Simulation summary

When the adsorbed product of the step Si-H* + V(NMe2)4 → Si-V(NMe2)3* + HNMe2 on H-terminated Si(100)-(2×1) (one H per dimer atom) (θ = 0.85 nm⁻²) is calculated with r2SCAN on r2SCAN+rVV10 geometries (remark: the product may have lower forms), the adsorption-induced vacuum level shift ΔE$_{vac}$ (relative to the surface without adsorbate) is -0.91 eV. When intact adsorbed Hf(NEtMe)4 on bare MgO(100) (coverage 0.71 per nm²) is calculated with r2SCAN on r2SCAN+rVV10 geometries, the adsorption-induced vacuum level shift ΔE$_{vac}$ (relative to the surface without adsorbate) is -0.04 eV. When the adsorbed product of the step O-Zr(C5H5)(NMe2)2* + H2O → O-Zr(C5H5)(NMe2)(OH)* + HNMe2 (earlier: ZrCp(NMe2)3 binds at O-H and loses NMe2 as HNMe2) on amorphous Ta$_{2}$O$_{5}$ with 4.7 OH groups/nm² (θ = 0.79 nm⁻²) is calculated with r2SCAN on r2SCAN+rVV10 geometries (remark: one small patch, and a learned potential made the glass; the surface is metastable, as it has a lower form; the product may have lower forms), the adsorption-induced vacuum level shift ΔE$_{vac}$ (relative to the surface without adsorbate) is -0.44 eV. When adsorbed atomic S on hydroxylated monoclinic HfO2(-111), with 2.3 terminal OH and 2.3 bridging OH per nm² (coverage 0.76 per nm²) is calculated with r2SCAN on r2SCAN+rVV10 geometries (remark: a bond of the surface opens), the adsorption-induced vacuum level shift ΔE$_{vac}$ (relative to the surface without adsorbate) is 0.21 eV. When the adsorbed product of the step Si2Cl6 → SiCl3* + SiCl3* (SiCl3 = trichlorosilyl) on unfunctionalized (10$\bar{1}$0) face of ZnO in the wurtzite structure (θ = 0.75 nm⁻²) is calculated with r2SCAN on r2SCAN+rVV10 geometries (remark: the product may have lower forms), the adsorption-induced vacuum level shift ΔE$_{vac}$ (relative to the surface without adsorbate) is 0.23 eV. We ran r2SCAN on r2SCAN+rVV10 geometries on reacted tBuCOOH (turned into C6H13O2 (with CH3 from the slab, on Si)) on amorphous SiO2 with 2.1 OSiMe3 and 2.1 OH per nm² (coverage 0.69 per nm²) (remark: one small patch, and a learned potential made the glass; the surface is metastable, as it has a lower form; other products may be lower) and found that its adsorption-induced vacuum level shift ΔE$_{vac}$ (relative to the surface without adsorbate) is 0.25 eV. When intact adsorbed NF3 on bare anatase TiO2(101) (coverage 0.86 per nm²) is calculated with r2SCAN on r2SCAN+rVV10 geometries (remark: at best metastable, as a reacted form is lower), the adsorption-induced vacuum level shift ΔE$_{vac}$ (relative to the surface without adsorbate) is -0.18 eV.